Computed values

formula & space group & functional & remark & calculated electronic band gap [eV] \\
\hline
Cl2 F1 K1 Sn1 & P2₁/m, no. 11 & hybrid DFT (HSE06) & - & 3.96 \\
SrAl₂Cm₂O₇ & I4/mmm, no. 139 & DFT (r2SCAN) & - & 3.31 \\
Ti3V & Fm-3m & DFT (r2SCAN) & - & 0.00 \\
Ba3FeO5 & Pnma & hybrid DFT (HSE06) & - & 1.41 \\
CaMnSn2Br8 & P2/m & hybrid DFT (HSE06) & - & 3.26 \\
Ho1 Rb1 S2 & R3̄m, no. 166 & hybrid DFT (HSE06) & 4f levels left out & 3.21 \\
Cu2 Se3 & Fdd2, no. 43 & hybrid DFT (HSE06) & - & 0.00 \\
LiIn2PaSe4 & P2/m & hybrid DFT (HSE06) & - & 0.91 \\
Ag1 Br1 Cl2 & R3̄m, no. 166 & hybrid DFT (HSE06) & - & 1.68 \\
Rb2TlZnCl5 & I4/mcm & hybrid DFT (HSE06) & - & 5.18 \\
C₉H₁₀ClFO₂S & P1̄, no. 2 & hybrid DFT (HSE06) & - & 4.91 \\
CaCoN3 & Pmma & hybrid DFT (HSE06) & - & 0.00 \\
Br2 H1 La1 O1 & P2₁/m, no. 11 & r2SCAN+rVV10 & - & 3.89 \\
B7 Mg3 O13 S1 & I4̄c2, no. 120 & hybrid DFT (HSE06) & - & 2.06 \\
As1 Cr1 Hg1 O6 & P312, no. 149 & hybrid DFT (HSE06) & - & 1.05 \\
KHC₄O₄F₂ & Pbcm, no. 57 & hybrid DFT (HSE06) & - & 4.38 \\
Ga1 P1 S2 Se2 & C2, no. 5 & r2SCAN+rVV10 & - & 1.99 \\
domeykite (copper(I) arsenide) & - & hybrid DFT (HSE06) & - & 0.00 \\
In1 Mn1 O6 Ta1 & P4₂nm, no. 102 & r2SCAN+U & - & 1.69 \\
B6 Co21 In2 & Fm3̄m, no. 225 & DFT (r2SCAN) & - & 0.00 \\
Al1 La5 & C2/m, no. 12 & DFT (r2SCAN) & - & 0.00 \\
In1 Se3 Si1 & P3̄1m, no. 162 & GW (G0W0 from r2SCAN) & - & 1.87 \\
Rb2CuMnBr6 & I4/mmm & r2SCAN+U+rVV10 & - & 0.00 \\
Fe2 Pt8 Ti1 & C2/m, no. 12 & hybrid DFT (HSE06) & - & 0.00 \\
Ir1 O4 Rh1 & Cmmm, no. 65 & hybrid DFT (HSE06) & - & 0.00 \\
MgAl3SiO6(BO3) & Pnma & hybrid DFT (HSE06) & - & 6.75 \\
H6 Hf1 Ru2 Ti1 & Amm2, no. 38 & DFT (r2SCAN) & - & 0.00 \\
VF4 & Pnnm & hybrid DFT (HSE06) & - & 3.40 \\
MgPuBr4 & P2/m & hybrid DFT (HSE06) & - & 0.75 \\
Cd1 Dy2 Te4 & Fd3̄m, no. 227 & hybrid DFT (HSE06) & 4f levels left out & 0.59 \\
C4H16Cl4N2O2Pd & P21/c & hybrid DFT (HSE06) & - & 3.57 \\
F8 Ga1 Hg2 Rb1 & P1̄, no. 2 & hybrid DFT (HSE06) & - & 4.06 \\